According to rigid-ion Morse (force field), tetragonal ordered Sn0.5Ge0.5O2 (space group I-4m2) has a volume of 12 A^3/atom. According to PBEsol, orthorhombic TaW2Mo (space group Immm) has a volume of 16 A^3/atom. At the HSE06+D3(BJ) level, BrF5 (space group Cmc21) shows a volume of 16 A^3/atom. At the r2SCAN level, monoclinic BaCaSn3O8 (space group Cm) shows a volume of 15 A^3/atom.